Cl-precovered Mo(110) (8.9 × 10¹⁴ Cl cm⁻²): H$_{2}$* → 2 H*, supercell area of 1.12 nm²
functional: harmonic transition-state theory on rev-vdW-DF2
remark: this method missed its lab check on clean surfaces' barriers
log10 of the forward rate constant in s⁻¹ (200 °C): 3.5
log10 of the forward rate constant in s⁻¹ (300 °C): 4.4
log10 of the forward rate constant in s⁻¹ (400 °C): 5.1
log10 of the reaction probability per collision from the gas (300 °C, if the layer doesn't block it): -6.7

the reaction Ru(EtCp)2* → Ru(EtCp)* + (EtCp)* on Ru(0001)
functional: harmonic transition-state theory on r2SCAN+rVV10//rev-vdW-DF2
remark: the same calculation in rev-vdW-DF2 missed its lab check on barriers; the path may rise further; only an estimate, as no saddle converged
log10 of the forward rate constant in s⁻¹ (200 °C): -3.7
log10 of the forward rate constant in s⁻¹ (300 °C): -0.7
log10 of the forward rate constant in s⁻¹ (400 °C): 1.4
log10 of the backward rate constant in s⁻¹ (300 °C, per site at unit coverages): -23.0
log10 of the reaction probability per collision from the gas (300 °C): -2.2